Simulation summary

gas-phase reaction SiH3(NiPr2) → SiH4 + iPrN=CMe2; r2SCAN-D4//PBE0-D3(BJ) (remark: not checked against measurements); enthalpy change of the reaction at 298 K: 101.1 kJ/mol
gas-phase reaction SiH2Cl2 + NH3 → SiHCl2(NH2) + H2; r2SCAN-D4//PBE0-D3(BJ); enthalpy change of the reaction at 298 K: -62.7 kJ/mol